bare θ-TaN(0001), ending in Ta, ordered monolayer of the phosphonic acid C8H19O3P (R-PO(OH)2 → RPO3H* + ½ H2, R = octyl), 3.84 molecules per nm², 2 per cell / BEEF-vdW on rev-vdW-DF2 geometries (remark: not checked against measurements) / bare-surface work function Φ0 5.25 eV
pristine Au(111), ordered monolayer of the thiol C11H24OS (R-SH → RS* + ½ H2, R = 11-hydroxyundecyl), 3.92 molecules per nm², 2 per cell / r2SCAN+rVV10 on rev-vdW-DF2 geometries (remark: not checked against measurements; without the herringbone reconstruction) / bare-surface work function Φ0 5.30 eV
bare (110) surface of RuAl, ordered monolayer of the thiol C11H25NS (R-SH → RS* + ½ H2, R = 11-aminoundecyl), 5.32 molecules per nm², 2 per cell / optB88-vdW on rev-vdW-DF2 geometries (remark: not checked against measurements; r2SCAN+rVV10's magnetism here may be an artefact; noisy by about 0.05 eV) / bare-surface work function Φ0 4.91 eV
pristine Ni(111), ordered monolayer of the phosphonic acid C12H24F3O3P (R-PO(OH)2 → RPO3H* + ½ H2, R = 12,12,12-trifluorododecyl), 3.21 molecules per nm², 1 per cell / optB88-vdW on rev-vdW-DF2 geometries (remark: not checked against measurements; noisy by about 0.05 eV) / bare-surface work function Φ0 5.38 eV
pristine Ir(111), ordered monolayer of the carboxylic acid C12H24O2 (R-COOH → RCOO* + ½ H2, R = undecyl), 4.49 molecules per nm², 2 per cell / optB88-vdW on rev-vdW-DF2 geometries (remark: not checked against measurements; noisy by about 0.05 eV) / bare-surface work function Φ0 5.77 eV
pristine Cu(100), ordered monolayer of the thiol C6H5F9S (R-SH → RS* + ½ H2, R = 1H,1H,2H,2H-perfluorohexyl), 3.16 molecules per nm², 1 per cell / rev-vdW-DF2 (remark: not checked against measurements) / bare-surface work function Φ0 4.81 eV
bare RuO2(110), ordered monolayer of the amine C18H39N (R-NH2 → RNH2*, R = octadecyl), 2.55 molecules per nm², 1 per cell / rev-vdW-DF2 (remark: not checked against measurements; r2SCAN+rVV10's magnetism here may be an artefact) / bare-surface work function Φ0 5.67 eV
pristine Ru(0001), ordered monolayer of the amine C18H39N (R-NH2 → RNH2*, R = octadecyl), 4.54 molecules per nm², 2 per cell / optB88-vdW on rev-vdW-DF2 geometries (remark: not checked against measurements; noisy by about 0.05 eV) / bare-surface work function Φ0 5.32 eV